Simulation summary

Crystal; Space group; Case; Theory; Remark; Result; experimental value
Mg5TiAl2; C222, no. 21; -; HSE06; -; magnetic moment per atom 0.3 μB/atom; -
Mg3Hg2Se5; I-4m2, no. 119; -; HSE06; -; min. optical phonon freq. at Γ (imag. as negative) 23.08 cm^-1; -
AuS2Br; C2221; -; PBEsol; -; me* 0.37 m_0; -
ZrPdSi2; R-3m, no. 166; -; SG4; -; "D(E) averaged from about 0.2 eV below to about 0.2 eV above EF 0.264 states/eV per atom; average vF 5.280 10⁵ m/s; polarization-averaged intraband plasma energy 3.754 eV; basal-plane Drude plasma energy ħω_p 3.581 eV; Drude ħω_p (c-axis component) 4.078 eV; bulk resistivity × MFP, directional mean 20.96 10⁻¹⁶ Ω m²"; -
Mg2Cd3S5; Imm2, no. 44; (100) biaxial strain, ε = -1%; r2SCAN; without LO-TO splitting; highest Γ-point phonon frequency 360 cm^-1; -
NaLiS; P4/nmm, no. 129; -; PBEsol; -; V/N 17 Å^3/atom; -
RhZr; Pm-3m, no. 221; -; r2SCAN; -; "mass density 9.139 g/cm³; ⟨dNN⟩ 2.840 Å; a-axis length 3.280 Å; mean distance between the zirconium site and the 8 closest atoms 2.840 Å"; a = 3.255 Å (CsCl-type, high-temperature form)
Ag2IrNiCu2Al2; P-4m2, no. 115; -; r2SCAN; -; V/N 14 Å^3/atom; -